{"formula": "reaction Ru(C2H5)Cp(CO)2* → Ru(C2H5)Cp(CO)* + CO* on Ru(10-15)", "xc": "rev-vdW-DF2", "breaking Ru-C bond distance at the TS [Å]": 2.21, "imaginary frequency of the transition state (magnitude, rigid slab) [cm⁻¹]": 65, "q_Bader(ads) at the TS [e]": -0.69, "ZPE correction to Ea,fwd [eV]": 0.03}